Relaxed structures from a DFT study of N on C's site at the C core of the 30° Shockley partial in SiC (F-43m)

They can include metastable forms and reference structures, such as a clean host or a free molecule. Learned potentials proposed many of the starting structures, and made any amorphous part.

The defect in the dipole's cell (C287NSi288, charge -1), relaxed in r2SCAN:
576
Lattice="16.4965 -15.1155 0.7512 15.6266 15.1155 -0.6638 0 0 12.3218" pbc="T T T"
C 9.609 7.227 -0.274
Si 20.342 5.355 -0.167
C 20.325 7.234 -0.172
Si 11.405 7.851 -0.19
Si 22.094 7.88 -0.227
C 11.425 9.747 -0.169
C 16.854 2.198 -0.057
Si 13.263 2.819 -0.093
Si 18.617 2.833 -0.081
C 13.221 4.708 -0.144
C 18.574 4.718 -0.125
Si 15.002 5.336 -0.123
C 14.989 7.224 -0.133
Si 16.77 7.854 -0.128
C 16.778 9.741 -0.103
Si 13.221 10.37 -0.107
Si 18.56 10.373 -0.12
C 18.592 12.257 -0.069
Si 11.598 0.297 0.036
C 13.269 12.261 -0.037
Si 15.071 12.898 -0.017
C 9.859 -0.343 0.093
Si 9.951 -2.22 0.225
Si 20.633 -2.188 0.177
C 22.521 -5.335 0.316
C 24.322 -2.761 0.333
Si 8.231 -4.738 0.37
Si 24.315 -4.684 0.386
C 8.215 -2.88 0.364
C 6.46 -5.368 0.457
Si 4.748 -2.218 0.562
Si 26.15 -2.174 0.652
C 4.84 -0.334 0.656
Si 3.113 0.308 0.731
C 31.681 -0.322 0.845
Si 29.93 0.317 0.897
C 3.249 2.204 0.91
C 26.303 -0.285 0.955
Si 5.073 2.798 0.978
Si 26.523 2.896 1.136
C 5.103 4.704 1.051
C 26.545 4.767 1.167
Si 6.907 5.31 1.187
Si 8.709 7.869 1.239
C 8.774 2.148 1.323
C 24.751 2.35 1.256
C 10.524 4.698 1.328
Si 22.995 5.396 1.285
C 22.983 7.263 1.293
Si 10.553 2.799 1.388
Si 21.271 2.849 1.4
C 15.904 4.711 1.425
C 21.236 4.732 1.364
Si 12.311 5.33 1.38
Si 17.677 5.342 1.416
C 12.305 7.224 1.364
C 17.659 7.225 1.408
Si 14.093 7.851 1.405
Si 19.434 7.857 1.381
C 14.108 9.742 1.432
C 19.433 9.735 1.405
Si 15.896 10.372 1.448
C 23.088 -0.309 1.489
Si 19.6 0.322 1.548
C 14.179 2.194 1.469
C 19.516 2.207 1.463
Si 15.948 2.825 1.471
C 15.938 12.261 1.509
Si 17.731 12.899 1.497
C 12.513 -0.326 1.596
C 17.846 -0.317 1.579
Si 8.922 0.262 1.645
Si 14.268 0.308 1.568
Si 24.727 0.53 1.591
C 14.401 -12.902 1.692
Si 16.187 -12.273 1.671
C 16.232 -10.382 1.73
Si 18.02 -9.756 1.742
C 14.448 -5.347 1.749
Si 16.22 -4.719 1.735
C 16.174 -2.834 1.684
Si 12.599 -2.208 1.695
Si 17.942 -2.203 1.681
Si 12.691 -9.735 1.778
C 12.692 -7.856 1.794
C 18.033 -7.864 1.763
Si 14.466 -7.23 1.763
Si 19.822 -7.241 1.798
C 19.812 -5.348 1.779
Si 10.884 -4.724 1.807
Si 21.599 -4.714 1.827
C 10.848 -2.849 1.763
C 21.558 -2.823 1.762
Si 23.334 -2.159 1.784
C 23.417 -7.889 1.916
Si 9.133 -7.231 1.887
C 9.118 -5.36 1.895
C 25.221 -5.332 1.963
Si 5.579 -4.747 2.022
Si 7.347 -2.232 1.966
C 7.362 -0.454 2.032
Si 27.027 -4.728 2.111
C 5.586 -2.886 2.069
C 27.066 -2.834 2.187
Si 28.885 -2.216 2.262
C 2.207 -0.322 2.265
Si 0.455 0.314 2.318
Si 5.793 0.28 2.252
C 29.029 -0.322 2.415
Si 27.297 0.324 2.503
C 5.96 2.179 2.527
C 27.378 2.225 2.645
Si 25.66 5.391 2.728
Si 7.799 2.731 2.785
Si 23.89 2.951 2.824
C 7.809 4.663 2.767
C 23.876 4.803 2.814
Si 9.602 5.314 2.84
C 9.608 7.226 2.807
C 22.164 2.226 2.94
C 13.221 4.707 2.937
Si 20.343 5.352 2.913
C 14.988 7.223 2.948
C 20.324 7.231 2.909
Si 11.403 7.852 2.89
Si 22.096 7.871 2.854
C 11.421 9.75 2.912
Si 22.224 0.334 3.039
C 11.49 2.18 2.965
C 16.857 2.198 3.022
Si 13.264 2.817 2.989
Si 18.618 2.833 2.998
C 18.575 4.716 2.955
Si 15.002 5.336 2.958
Si 16.769 7.853 2.953
C 16.776 9.74 2.978
Si 13.217 10.371 2.974
Si 18.558 10.371 2.961
C 13.26 12.264 3.046
C 18.588 12.258 3.017
C 15.189 -0.32 3.118
C 20.487 -0.309 3.116
Si 11.614 0.292 3.137
Si 16.942 0.312 3.104
Si 15.06 12.899 3.064
C 17.061 -12.905 3.199
Si 18.861 -12.28 3.211
C 13.511 -2.839 3.236
C 18.856 -2.832 3.246
Si 15.269 -2.205 3.21
C 9.881 -0.355 3.221
Si 13.53 -12.265 3.251
C 13.567 -10.376 3.302
C 18.907 -10.385 3.28
Si 20.706 -9.77 3.335
Si 15.348 -9.749 3.279
C 15.356 -7.861 3.299
Si 11.802 -7.232 3.345
Si 17.137 -7.235 3.3
C 11.786 -5.356 3.333
C 17.122 -5.347 3.285
Si 13.551 -4.721 3.288
Si 18.903 -4.72 3.302
Si 9.959 -2.225 3.317
Si 20.629 -2.194 3.262
C 10.031 -7.86 3.402
C 20.723 -7.868 3.352
Si 22.518 -7.243 3.429
C 22.522 -5.331 3.396
C 24.331 -2.75 3.409
C 6.462 -5.378 3.54
Si 8.236 -4.751 3.467
Si 24.319 -4.679 3.465
C 8.219 -2.888 3.489
Si 4.749 -2.225 3.641
Si 26.179 -2.186 3.73
C 4.847 -0.335 3.774
Si 3.107 0.308 3.833
C 31.658 -0.321 3.926
C 26.418 -0.317 4.046
Si 29.909 0.318 3.984
Si 24.773 0.528 3.955
C 3.243 2.207 3.997
Si 5.061 2.817 4.056
C 5.098 4.715 4.137
Si 26.537 2.903 4.22
C 26.55 4.771 4.247
C 24.78 2.343 4.341
Si 6.904 5.315 4.265
Si 8.707 7.87 4.319
C 8.75 2.118 4.406
C 10.517 4.688 4.408
C 21.234 4.73 4.445
Si 22.993 5.392 4.374
C 12.302 7.22 4.443
C 22.984 7.254 4.377
C 14.188 2.196 4.548
C 19.513 2.206 4.544
Si 10.548 2.784 4.465
Si 21.267 2.848 4.483
C 15.906 4.711 4.505
Si 12.308 5.325 4.46
Si 17.678 5.341 4.496
C 17.658 7.223 4.488
Si 14.091 7.848 4.484
Si 19.433 7.852 4.461
C 14.104 9.739 4.511
C 19.429 9.729 4.485
Si 15.892 10.369 4.527
C 23.197 -0.272 4.595
Si 14.296 0.309 4.646
Si 19.589 0.321 4.638
Si 15.954 2.826 4.55
C 15.928 12.258 4.587
Si 17.714 12.898 4.575
C 12.562 -0.33 4.671
C 17.838 -0.318 4.663
C 14.393 -12.902 4.773
Si 16.181 -12.271 4.752
C 16.229 -10.38 4.81
Si 18.018 -9.753 4.822
C 18.033 -7.861 4.844
Si 14.466 -7.23 4.844
C 14.448 -5.347 4.831
Si 16.22 -4.719 4.817
C 10.875 -2.869 4.837
C 16.174 -2.834 4.766
C 21.574 -2.809 4.842
Si 12.619 -2.214 4.772
Si 17.94 -2.203 4.763
Si 8.913 0.236 4.766
Si 12.694 -9.733 4.859
C 12.693 -7.855 4.876
Si 19.823 -7.238 4.88
C 19.816 -5.343 4.86
Si 10.895 -4.743 4.883
Si 21.605 -4.706 4.908
Si 23.363 -2.14 4.871
C 23.415 -7.886 4.997
Si 9.141 -7.258 4.962
C 9.139 -5.406 4.964
C 25.219 -5.331 5.044
Si 5.576 -4.764 5.101
Si 7.347 -2.306 5.091
Si 27.024 -4.728 5.196
C 5.577 -2.9 5.153
C 27.06 -2.834 5.281
C 2.169 -0.322 5.341
Si 28.877 -2.21 5.351
Si 0.434 0.316 5.393
Si 5.704 0.282 5.372
C 29.004 -0.315 5.517
Si 27.249 0.337 5.603
C 5.95 2.174 5.606
C 7.332 -0.498 5.669
C 27.376 2.231 5.731
C 7.806 4.667 5.844
Si 25.658 5.384 5.812
Si 7.797 2.745 5.862
Si 23.895 2.907 5.894
C 23.881 4.777 5.89
Si 9.603 5.316 5.918
C 9.607 7.227 5.886
Si 22.094 7.862 5.933
C 11.502 2.181 6.039
C 22.16 2.226 6.016
C 13.224 4.709 6.016
C 18.574 4.715 6.036
Si 15.003 5.336 6.038
Si 20.342 5.349 5.994
C 14.987 7.223 6.028
C 20.323 7.226 5.989
Si 11.403 7.85 5.97
Si 16.768 7.852 6.033
C 11.422 9.746 5.992
Si 18.55 10.365 6.039
Si 22.257 0.344 6.103
C 16.857 2.198 6.104
Si 13.272 2.821 6.065
Si 18.618 2.832 6.08
C 16.771 9.737 6.058
Si 13.218 10.369 6.054
C 18.567 12.249 6.092
C 13.264 12.26 6.125
Si 15.061 12.898 6.145
C 9.971 -0.368 6.246
C 15.19 -0.32 6.21
C 20.503 -0.304 6.181
Si 11.666 0.293 6.187
Si 16.942 0.312 6.19
C 17.053 -12.902 6.279
Si 13.527 -12.265 6.336
Si 18.853 -12.274 6.292
C 13.513 -2.84 6.323
C 18.858 -2.83 6.326
Si 15.271 -2.205 6.295
Si 20.633 -2.188 6.338
C 13.567 -10.375 6.384
C 18.903 -10.381 6.362
Si 20.702 -9.767 6.419
Si 15.347 -9.749 6.361
C 15.356 -7.861 6.381
C 20.721 -7.867 6.436
Si 11.801 -7.235 6.429
Si 17.137 -7.234 6.381
C 11.786 -5.358 6.42
C 17.123 -5.346 6.366
Si 13.552 -4.722 6.372
Si 18.904 -4.719 6.382
Si 9.993 -2.255 6.378
C 10.029 -7.865 6.492
Si 22.516 -7.243 6.51
C 22.52 -5.333 6.478
Si 8.259 -4.82 6.525
Si 24.315 -4.683 6.547
C 8.278 -3.001 6.518
C 24.322 -2.76 6.494
C 6.465 -5.392 6.615
Si 4.709 -2.231 6.711
Si 26.15 -2.174 6.813
C 4.729 -0.337 6.834
Si 3.041 0.317 6.912
C 31.666 -0.321 7.01
C 26.303 -0.285 7.115
Si 29.92 0.318 7.06
C 3.231 2.21 7.077
Si 5.058 2.811 7.138
C 5.097 4.71 7.221
Si 26.523 2.895 7.299
C 26.545 4.766 7.333
Si 6.904 5.312 7.347
C 7.367 -0.509 7.421
C 24.751 2.349 7.418
Si 22.995 5.39 7.448
Si 8.708 7.869 7.4
C 8.786 2.141 7.469
Si 10.565 2.803 7.538
C 10.525 4.699 7.485
C 21.236 4.73 7.526
Si 12.313 5.331 7.539
C 12.304 7.224 7.524
C 22.985 7.255 7.456
Si 19.434 7.854 7.54
C 14.184 2.195 7.63
C 19.517 2.206 7.626
Si 15.952 2.826 7.632
Si 21.272 2.848 7.562
C 15.905 4.711 7.586
Si 17.678 5.341 7.576
C 17.659 7.224 7.568
Si 14.093 7.851 7.565
C 14.105 9.741 7.593
C 19.432 9.732 7.56
Si 15.893 10.37 7.609
C 17.847 -0.317 7.745
C 23.088 -0.309 7.651
Si 9.006 0.26 7.7
Si 14.284 0.308 7.736
Si 19.601 0.321 7.712
C 15.929 12.259 7.671
Si 17.716 12.897 7.659
Si 16.181 -12.271 7.835
C 16.176 -2.834 7.849
Si 17.944 -2.203 7.844
C 12.537 -0.327 7.765
Si 24.727 0.53 7.753
C 14.396 -12.901 7.855
C 16.229 -10.38 7.893
Si 18.017 -9.754 7.905
Si 12.691 -9.736 7.941
C 18.031 -7.863 7.926
Si 14.466 -7.231 7.926
C 14.449 -5.347 7.914
C 19.812 -5.347 7.942
Si 16.221 -4.719 7.899
C 10.868 -2.861 7.927
C 21.557 -2.823 7.924
Si 12.616 -2.211 7.858
Si 23.334 -2.159 7.945
C 12.692 -7.857 7.959
Si 19.82 -7.24 7.962
Si 10.893 -4.739 7.97
Si 21.598 -4.713 7.989
Si 7.368 -2.31 7.995
C 23.415 -7.888 8.078
Si 9.14 -7.252 8.054
C 9.134 -5.393 8.063
C 25.22 -5.332 8.124
Si 5.58 -4.758 8.17
C 5.591 -2.89 8.201
Si 27.026 -4.728 8.272
C 27.065 -2.834 8.349
Si 5.794 0.259 8.291
Si 28.883 -2.217 8.425
C 2.171 -0.324 8.438
Si 0.433 0.315 8.488
C 29.026 -0.322 8.58
Si 27.295 0.324 8.667
C 5.991 2.145 8.666
C 27.377 2.225 8.808
Si 7.817 2.737 8.933
C 7.814 4.66 8.922
Si 25.661 5.392 8.896
Si 23.89 2.952 8.987
C 23.877 4.804 8.978
Si 9.606 5.315 8.998
C 9.609 7.226 8.967
Si 22.096 7.874 9.013
C 11.487 2.183 9.12
C 22.164 2.227 9.102
Si 13.265 2.818 9.148
C 13.221 4.707 9.097
C 18.575 4.717 9.116
Si 15.003 5.336 9.119
Si 20.343 5.354 9.074
C 14.989 7.224 9.108
C 20.325 7.234 9.069
Si 11.404 7.852 9.051
Si 16.771 7.854 9.113
C 11.421 9.75 9.074
C 16.779 9.741 9.138
Si 13.218 10.371 9.136
Si 18.561 10.371 9.118
Si 22.224 0.334 9.202
C 16.856 2.198 9.184
Si 18.618 2.833 9.16
C 13.26 12.263 9.209
C 18.595 12.258 9.167
Si 15.06 12.898 9.228
C 9.834 -0.348 9.324
C 15.187 -0.32 9.289
C 20.487 -0.309 9.279
Si 11.598 0.297 9.272
Si 16.941 0.312 9.27
C 17.055 -12.903 9.363
Si 13.528 -12.265 9.415
Si 18.856 -12.276 9.377
C 18.904 -10.384 9.445
Si 15.347 -9.749 9.443
C 17.122 -5.347 9.448
C 13.51 -2.838 9.405
C 18.856 -2.832 9.409
Si 15.27 -2.205 9.376
Si 20.63 -2.194 9.424
C 13.567 -10.376 9.465
Si 20.704 -9.772 9.503
C 15.356 -7.861 9.463
C 20.723 -7.87 9.517
Si 11.802 -7.231 9.512
Si 17.137 -7.235 9.463
C 11.786 -5.354 9.503
Si 13.552 -4.72 9.454
Si 18.903 -4.72 9.464
Si 9.958 -2.226 9.452
C 10.031 -7.859 9.577
Si 22.518 -7.244 9.591
C 22.522 -5.332 9.558
Si 8.232 -4.744 9.601
Si 24.318 -4.68 9.627
C 8.209 -2.859 9.58
C 24.331 -2.75 9.57
C 6.461 -5.37 9.693
Si 4.756 -2.228 9.779
Si 26.179 -2.186 9.892
C 4.889 -0.34 9.873
Si 3.128 0.304 9.967
C 31.655 -0.322 10.097
Si 24.773 0.529 10.118
C 26.418 -0.318 10.209
Si 29.907 0.317 10.152
C 3.258 2.199 10.15
Si 5.084 2.788 10.213
C 5.108 4.695 10.296
Si 26.537 2.904 10.384
C 26.551 4.772 10.413
Si 6.91 5.308 10.427
C 24.781 2.344 10.503
Si 22.993 5.4 10.536
C 22.982 7.266 10.539
Si 8.709 7.868 10.48
C 8.754 2.119 10.562
Si 10.551 2.789 10.627
Si 21.268 2.851 10.645
C 10.518 4.689 10.568
C 21.235 4.734 10.606
Si 12.309 5.326 10.621
C 12.303 7.221 10.604
C 17.661 7.227 10.649
Si 14.093 7.849 10.645
Si 19.437 7.86 10.621
C 19.437 9.742 10.643
C 14.18 2.195 10.71
C 19.513 2.208 10.706
Si 15.95 2.825 10.712
C 15.905 4.712 10.666
Si 17.679 5.343 10.657
C 14.109 9.74 10.672
Si 15.898 10.371 10.688
C 15.941 12.26 10.747
Si 17.734 12.898 10.734
C 12.512 -0.325 10.831
C 17.838 -0.317 10.827
C 23.197 -0.272 10.757
Si 14.269 0.308 10.807
Si 19.589 0.322 10.8
C 14.393 -12.902 10.936
Si 16.181 -12.272 10.916
C 16.173 -2.834 10.93
Si 12.6 -2.208 10.934
Si 17.94 -2.202 10.925
Si 8.915 0.247 10.857
C 16.229 -10.38 10.973
Si 18.018 -9.754 10.986
Si 12.694 -9.732 11.022
C 12.693 -7.853 11.04
C 18.033 -7.862 11.006
Si 14.466 -7.229 11.007
Si 19.823 -7.238 11.042
C 14.448 -5.346 10.994
C 19.816 -5.343 11.021
Si 10.885 -4.725 11.046
Si 16.22 -4.719 10.98
C 10.848 -2.847 10.998
C 21.575 -2.81 11.003
Si 23.363 -2.141 11.033
Si 9.133 -7.23 11.127
C 9.119 -5.359 11.128
Si 21.605 -4.706 11.069
N 7.352 -0.495 11.079
C 23.417 -7.891 11.157
C 25.219 -5.332 11.205
Si 7.354 -2.248 11.164
Si 5.585 -4.743 11.259
C 5.597 -2.866 11.298
Si 27.024 -4.729 11.358
C 27.061 -2.835 11.442
Si 28.878 -2.21 11.513
C 2.207 -0.323 11.492
Si 5.816 0.249 11.471
Si 0.457 0.314 11.552
C 29.004 -0.316 11.681
Si 27.25 0.337 11.766
C 5.995 2.14 11.762
C 27.377 2.23 11.893
Si 7.816 2.744 12.036
C 7.813 4.665 12.006
Si 25.656 5.394 11.972
Si 23.895 2.911 12.055
C 23.88 4.783 12.051
Si 9.606 5.316 12.082
C 11.488 2.184 12.204
C 22.161 2.228 12.176
C 20.503 -0.303 12.342
Si 16.934 0.312 12.349
Si 22.258 0.345 12.264
C 17.064 -12.905 12.437
C 15.175 -0.319 12.366
Si 13.528 -12.266 12.498
Si 18.865 -12.281 12.45
C 13.568 -10.376 12.546
C 18.908 -10.387 12.52
Si 15.348 -9.749 12.523
C 15.357 -7.861 12.542
Si 17.138 -7.235 12.542
C 17.124 -5.347 12.527
Si 13.547 -4.718 12.532
Si 18.904 -4.719 12.543
C 13.501 -2.836 12.482
C 18.859 -2.83 12.486
Si 15.263 -2.204 12.454
Si 20.708 -9.775 12.577
C 20.723 -7.872 12.593
Si 11.798 -7.227 12.589
C 11.778 -5.349 12.579
C 10.024 -7.849 12.65
Si 22.517 -7.246 12.67
